Calculated properties

* Ga2HgLaPd in #119: DFT (LDA) E_f -0.6 eV atom⁻¹
* FeCo3Sn8 in P422: BLYP (remark: doubtful: it includes the strain energy of another functional's geometry) E_f 0.3 eV atom⁻¹
* ordered K2PtSe1.5S0.5 in #5: r2SCAN+SOC E_f -1.1 eV atom⁻¹
* AsSiSrZn2 in #107: hybrid DFT (HSE06) E_f -0.4 eV atom⁻¹
* ordered InTe0.25Se0.25S0.5 in #160: vdW-DF-cx (remark: doubtful: it includes the strain energy of another functional's geometry) E_f -0.5 eV atom⁻¹
* Mg3Ni4Pd2Sb3 in #44: hybrid DFT (HSE06) E_f -0.5 eV atom⁻¹
* Au2BaMgZn in #119: hybrid DFT (HSE06) E_f -0.5 eV atom⁻¹
* Cu2HfNa2Te4 in #12: hybrid DFT (HSE06) E_f -0.8 eV atom⁻¹
* CaCu2GeSi in #107: DFT (LDA) E_f -0.5 eV atom⁻¹
* Br2Cl3IRb2S in #42: r2SCAN+SOC (remark: doubtful: it includes the strain energy of another functional's geometry) E_f -1.1 eV atom⁻¹
* AuBaGe3 in #107: MACE-MPA-0 (machine-learned potential) E_f -0.5 eV atom⁻¹
* B2Nb3 in #127: AM05 E_f -0.7 eV atom⁻¹
* CaIn2Pt in #63: BLYP (remark: doubtful: it includes the strain energy of another functional's geometry) E_f -0.7 eV atom⁻¹
* Bi2O7Si2 in #12: r2SCAN+D3(BJ)-ATM E_f -2.3 eV atom⁻¹
* InRb2S4Sc in #10: SCAN (remark: doubtful: it includes the strain energy of another functional's geometry) E_f -1.5 eV atom⁻¹
* CdCu3S6Zn2 in #156: MACE-MPA-0 (machine-learned potential) E_f -0.4 eV atom⁻¹
* Al3Cu2Ti in #6: DFT (r2SCAN) E_f -0.3 eV atom⁻¹
* HfI2Se2 in #12: BEEF-vdW E_f -0.9 eV atom⁻¹
* AgSr2Te4Y in #10: r2SCAN+SOC E_f -1.5 eV atom⁻¹
* MgSn in #221: DFT-PBEsol E_f -0.1 eV atom⁻¹
* ordered Mg3Ga0.5Al0.5 in #38: PET-OMAD-S (machine-learned potential) E_f 0.0 eV atom⁻¹
* BaHf2O6Pb in #8: DFT (r2SCAN) E_f -3.1 eV atom⁻¹
* Hf2N6VZr3 in #189: hybrid DFT (HSE06) E_f -1.7 eV atom⁻¹
* Au2BaSn in #166: rev-vdW-DF2 E_f -0.5 eV atom⁻¹
* CMgTi2 in #160: r2SCAN+SOC E_f -0.6 eV atom⁻¹
* HgS2Sn in #166: DFT (LDA) (remark: doubtful: it includes the strain energy of another functional's geometry) E_f -0.4 eV atom⁻¹
* BeCd3Te4 in #8: DFT (r2SCAN) E_f -0.5 eV atom⁻¹
* Mg2NbO6Ti in #146: hybrid DFT (HSE06) E_f -2.9 eV atom⁻¹
* HfTaTi2N4 in Pmm2: DFT-PBEsol E_f -1.7 eV atom⁻¹
* Cl3InTl in #146: PET-OMAD-S (machine-learned potential) E_f -1.0 eV atom⁻¹
* B4Mo3 in #71: RPA@r2SCAN E_f -0.4 eV atom⁻¹
* AuAlF6 in R-3: SevenNet-0 (machine-learned potential) E_f -2.1 eV atom⁻¹